First-principles data

Task: estimate the r²SCAN result for Zr-site Y adjacent to Zr-site La (Y_Zr–La_Zr) in hafnium zirconate (space group Pc, no. 7) (polar orthorhombic phase, Hf and Zr in alternate (001) planes, charge 0) (remark: such values missed their lab check, which had only other elements).
Answer: Hf 4f binding energy shift relative to defect-free bulk in the initial-state approximation (single atom 4.7 Å from the defect centre) 0.26 eV